Simulation summary

According to r2SCAN, cadmium on a titanium site at an I2-type (0001) stacking fault in hexagonal titanium (Ti) (P6_3/mmc) (remark: this method probably overstates the magnetism) has a magnetic moment of Cd (on the site nearest the fault plane) of 0.00 μB.